First-principles data

formula  symmetry  method  remark  energy of mixing from Ga2Al2SiO8 and Sc2Al2SiO8 in the Cm structure [meV/atom]
ScGaAl2SiO8  Cm  SevenNet-0 (machine-learned potential)  doubtful: the cell and its end members may not have kept one structure  39.63